Calculated properties

Within DFT-PBEsol, Ga₄B₂N₃As₃ (No. 8) is found to have a cell volume per atom of 14.5 Å3/atom.

Within DFT (LDA), zirconium disilicide (No. 63) is found to have a DOS within ~0.2 eV of EF of 0.225 states/eV per atom.

Within MACE-MPA-0 (machine-learned potential), HfZrNb₂N₄ (No. 47) (+0.75% equibiaxial strain in (100)) is found to have an energy relative to the unstrained structure of 1.561 meV atom⁻¹ and a mean biaxial stress (tension positive) of 2.860 GPa.

Al₂AsSb (No. 115) (P-4m2 ordering) was studied in MACE-MPA-0 (machine-learned potential), where its cell volume per atom equals 26.4 Å3/atom.

In3TeSeS (Cm) (+2% biaxial strain in the (100) plane) was studied in r2SCAN+rVV10, where its electron effective mass m* equals 0.14 m_0.

Within DFT (LDA), In4HfZrSi2O14 (Cm) is found to have an electron effective mass m* of 0.43 m_0.

Ti₂SiGe (No. 47) (at 15 gigapascals) was studied in optB88-vdW, where its DOS within ~0.2 eV of EF equals 0.534 states/eV per atom.

hafnium titanate (No. 4) was studied in DFT-PBEsol, where its calculated electronic band gap equals 2.54 eV. When HfTiO4 (orthorhombic, Pbcn) is measured, the optical gap is 3.42 eV (film, annealed, indirect allowed transition, XPS Hf:Ti 0.38:0.62, optical absorption).

Within PET-OMAD-S+D3(BJ) (machine-learned potential), sodium lanthanum titanate (No. 123) (uniaxial strain ε = +0.8% along [110]) is found to have an energy relative to the unstrained structure of 0.629 meV atom⁻¹ and a σ (uniaxial, tension positive) of 2.105 GPa.

Within DFT-PBEsol, B2 AgMg (Pm-3m) is found to have a C44 of 62.36 GPa. When AgMg (Pm-3m) is measured, the C44 is 47.55 GPa (beta', single crystal, 300 K).

GeSSe (No. 156) was studied in PBE+D3(BJ), where its cell volume per atom equals 20.8 Å3/atom.

pyrite-type palladium diselenide (uniaxial strain ε = -1.6% along [110]) was studied in DFT-PBE, where its calculated electronic band gap equals 0.00 eV. In experiments on unstrained PdSe2 (distorted pyrite-type orthorhombic, Pbca), the band gap is 0.4 eV.